First-principles data

## interstitial O near the interface of nitrided SiO2 on Si(110), 0.4 Å into the amorphous SiO2 from interface 2, bonded to 2 Si at charge 0
r2SCAN results
remark: one site in one model; shallow levels aren't counted; the defect moves or rebonds away from this site
q for all EF within the Si band gap: 0.00 e

## N vacancy with added F near the Si₂N₂O/Si(001) interface, 0.2 Å into the Si from interface 1
r2SCAN results
remark: one site in one model; shallow levels aren't counted
q for all EF within the Si band gap: 0.00 e

## near-interface C_Si in the Si₄O₅N₂/Si(001) system, 3.5 Å into the Si from interface 1
HISS results
remark: one site in one model; shallow levels aren't counted
q for all EF within the Si band gap: 0.00 e